At the r2SCAN level, 19H-silicon carbide shows an electron band mass of 0.40 mₑ. Experiment gives SiC (alpha, wurtzite, P63mc) an electron mass of 0.6 m_e (300 K).
According to r2SCAN+D3(BJ), alpha-Bi2Pd (C2/m) (started as C2/m) has a formation energy per atom of -0.21 eV per atom.
At the LDA level, LiIr6P4 (#187) shows a formation energy per atom of -0.48 eV per atom.
According to PBE, SnAl3 (#65) has an electronic density of states near the Fermi level (within about 0.2 eV) of 0.465 states/eV per atom.